compound & symmetry & system & theory & energy of substitution [eV] \\
\hline
tetragonal AgCu$_{2}$Ga$_{2}$ & P4/mbm, #127 & $\mathrm{Pt_{Cu}}$ defect, substitution level 1/12 & HSE06 & -1.51 \\